DFT results

Task: estimate the PET-OMat-S+D3(BJ) (machine-learned potential) result for MgZn5O6 (P3m1) (+1% biaxial strain in the (0001) plane).
Answer: strain energy 1.486 meV per atom and mean biaxial stress (tension positive) 1.952 GPa

Q: What does PBEsol give for KCoO$_2$ (Cmme, No. 67) (+2% biaxial strain parallel to (110), zero out-of-plane strain)?
A: The magnetization M is 0.00 Bohr magnetons per atom.

Q: What does SevenNet-l3i5 (machine-learned potential) give for CuAl$_2$O$_2$S$_2$ (Imma, No. 74)?
A: The bulk modulus B$_0$ is 101 GPa.

Task: estimate the PBE result for La3Si2N3O4 (Immm) (+2.25% biaxial strain in the (001) plane).
Answer: lattice parameter a 3.724 Å, unit cell dimension b 3.811 Å, cell parameter along the c axis 20.79 Å, mass per unit volume 6.519 g cm⁻³, mean nearest-neighbour distance 2.110 Å and shortest center-to-vertex distance in the Si coordination polyhedron 1.770 Å